Simulation summary

According to r²SCAN, S substituting for Cu at the coincidence interface of Al-terminated θ-CuAl2(001) with TiN(001) (one solute atom per 0.72 nm², matched at 1:4 surface cells, rotated by 0°, TiN strained by 0.3% and 0.3%) (remark: not checked against measurements; an idealized interface, with no sites tried inside the TiN) has a free-surface segregation energy from its most stable form, off the lattice sites beside an empty Cu site, in bulk CuAl2 (negative if bound) (solute on the TiN fracture surface) of -1.05 eV.